{"compound": "InAl3P2As2", "space_group": "Pmm2", "system": "-0.8% uniaxial strain along [100]", "method": "GFN1-xTB (tight binding)", "elastic strain energy [meV per atom]": 0.319, "tension-positive uniaxial stress [GPa]": -0.586}